{"compound": "Sb3Te2", "space_group": "R-3m", "system": "(01-12) surface plane", "method": "r2SCAN+rVV10", "remark": "perhaps lowered by a distortion", "surface energy [J/m²]": 0.41}
{"compound": "ZrCoCu", "space_group": "Cmcm", "system": "(010) surface, no spin", "method": "r2SCAN", "surface energy [J/m²]": 2.07}